First-principles data

Ca2Au3ZnAl4 [P-4m2] / r2SCAN / ΔHf: -0.61 eV atom⁻¹
LaMg5Ru2 [No. 138] / r2SCAN / ΔHf: -0.13 eV atom⁻¹
yttrium palladium bismuthide [No. 186] / r2SCAN / ΔHf: -0.96 eV atom⁻¹
Sr5Cu3 [I4/mcm] / r2SCAN / ΔHf: 0.02 eV atom⁻¹